Task: estimate the PBEsol result for Al4NAs2P (space group P3m1).
Answer: bulk modulus K 88 GPa

Q: What does r2SCAN give for Ca2ZrSnN4 (space group P2/m) (at 6 GPa)?
A: The lowest zone-center optical phonon frequency (negative if imaginary) is 109.3 cm⁻¹.

Q: What does GFN1-xTB (tight binding) give for In4PAs2Sb (space group I-4)?
A: The atomic volume is 29.1 Å3/atom.

Task: estimate the GW (G0W0@PBEsol) result for InGaBP3 (space group P3m1) (-2% [0001] uniaxial strain).
Answer: calculated Eg (direct) 0.661 eV